Simulation summary

* non-crystalline Ta4N, nspin = 1: r2SCAN meta-GGA (remark: a learned potential made the glass) average net Bader charge of N -1.79 e, average net Bader charge of Ta 0.45 e
* non-crystalline W39Si23N38, nspin = 1: r2SCAN meta-GGA (remark: a learned potential made the glass) average net Bader charge of N -1.89 e, average net Bader charge of Si 1.61 e, average net Bader charge of W 0.91 e